Computed values

| crystal | symmetry | theory | ΔE_f [eV per atom] |
|---|---|---|---|
| E-phase TiNiSi | - | r2SCAN | -0.87 |
| Zn8Ga15AlGe8N32 | I-4 | r²SCANh | -0.54 |
| Ag2Ga2SeS3 | C2 | r2SCAN | -0.61 |
| V₃Mn₄Al | Pmmm, #47 | r2SCAN | -0.29 |
| Zr₄MoZn₃ | Cmmm, #65 | r2SCAN | -0.27 |
| W2Al | P42/mnm | r2SCAN | -0.05 |
| ZnMn₃O₇ | R3̄, #148 | r2SCAN | -1.94 |
| Ca₂SnO₄ | Pbam, #55 | HSE06 | -2.53 |